Computed values

| crystal | symmetry | method | result |
|---|---|---|---|
| intermetallic Y2NiZn7 | P-4m2, no. 115 | DFT-r2SCAN | mean Y Bader volume 16.4 Å3; mean Ni Bader volume 16.9 Å3; mean Zn Bader volume 17.5 Å3 |
| vanadium(IV) sulfate | P1, no. 1 | r²SCAN+U shifted to the HSE06 gap | index of refraction at 589 nm along a principal axis tilted 65° from b 1.92; refractive index at 589 nm for light polarized at 27° to a 1.98; n at 589 nm along the indicatrix axis 17° from the crystallographic c axis 2.15 |
| intermetallic La2YRh4Ga3 | P-4m2, no. 115 | DFT-r2SCAN | N_5d(EF) of La in states/(eV·La atom) 0.77; N_4f(EF) of La in states/(eV·La atom) 0.077; N_4d(EF) of Y in states/(eV·Y atom) 0.84; N_4d(EF) of Rh in states/(eV·Rh atom) 0.38; N_4s(EF) of Ga in states/(eV·Ga atom) 0.054; N_4p(EF) of Ga in states/(eV·Ga atom) 0.49 |
| intermetallic Ru2Rh5Pt2 | P-1, no. 2 | DFT-r2SCAN | formation enthalpy 0.0 eV/atom |
| silver titanium chloride Ag6TiCl12 | R-3, no. 148 | r²SCAN+rVV10 | formation enthalpy -1.0 eV/atom |
| intermetallic Pd2PtGa8 | C2/m, no. 12 | DFT-r2SCAN | N_4d(EF) of Pd in states/(eV·Pd atom) 0.15; N_5d(EF) of Pt in states/(eV·Pt atom) 0.13; N_4s(EF) of Ga in states/(eV·Ga atom) 0.060; N_4p(EF) of Ga in states/(eV·Ga atom) 0.18 |
| intermetallic YAg3Zn2 | P6_3/mmc, no. 194 | DFT-r2SCAN | abs. cross section per particle volume (small sphere in water, 400–700 nm) 28 μm²/μm³; abs. cross section per particle volume (small sphere in water, 700–1350 nm) 3.0 μm²/μm³ |
| intermetallic SrPt4Ga2 | P4_2/mnm, no. 136 | DFT-r2SCAN | abs. cross section per particle volume (small sphere in water, 400–700 nm) 15 μm²/μm³; abs. cross section per particle volume (small sphere in water, 700–1350 nm) 5.1 μm²/μm³ |
| intermetallic HfRhIn | Cmcm, no. 63 | DFT-r2SCAN | calculated bandgap energy 0.0 eV |
| lead gadolinium silver selenide PbGdAgSe3 | P2_1/m, no. 11 | r²SCAN+rVV10 | formation enthalpy -1.1 eV/atom |
| BaAgSi2 | Cmcm | DFT-r2SCAN | DOS at EF 0.34 per eV per atom |
| TiNbIn | P63/mmc | DFT-r2SCAN | abs. cross section per particle volume (small sphere in water, 400–700 nm) 13 μm²/μm³; abs. cross section per particle volume (small sphere in water, 700–1350 nm) 4.3 μm²/μm³ |
| Rb3KPo2 | P-4m2, no. 115 | DFT-HSE06 | calculated minimum direct band gap 2.23 eV; calculated energy gap including spin-orbit interaction 1.59 eV; calculated smallest direct gap including spin–orbit coupling (SOC) 1.62 eV |
| intermetallic Ca4Au3Ga | Pmm2, no. 25 | DFT-r2SCAN | spectral width of the indefinite-permittivity range 0.00 eV; mean imaginary part of the interband dielectric function from 800 to 2500 nm 33 |
| Mg2Ni6BC | Fm-3m, no. 225 | DFT-r2SCAN | formation enthalpy -0.2 eV/atom |
| AgGaGeO4 | I-4, no. 82 | DFT-r2SCAN | formation enthalpy -1.5 eV/atom |